Simulation summary

wurtzite GaN (space group P63mc), In on Ga's site next to Mn on Ga's site, charge 0, spin 2, about Cs symmetry, nucleus: Ga with 4 N at 1.93 to 1.96 Å, 3.23 Å from the atom with the most spin, mean of 2 alike by HSE06 (remark: the isotropic part lacks core polarization) => Fermi contact term for ⁶⁹Ga 17.8 MHz, dipolar hyperfine coupling T(⁶⁹Ga) (A∥ = A_iso + 2T) 1.34 MHz